Simulation summary

| crystal | method | result |
|---|---|---|
| Fm-3m BaO (100)/I4/mmm Sr4As2O (001) heterojunction | r2SCAN+rVV10 with HSE06 band edges | valence band lineup (BaO measured from Sr4As2O) -1.87 eV; conduction band lineup (BaO measured from Sr4As2O) -0.395 eV |
| I41/amd TiO2 (101)/P42/mnm CoF2 (100) heterojunction | r2SCAN+rVV10 with HSE06 band edges | valence band lineup (TiO2 measured from CoF2) -0.441 eV; conduction band lineup (TiO2 measured from CoF2) -1.82 eV |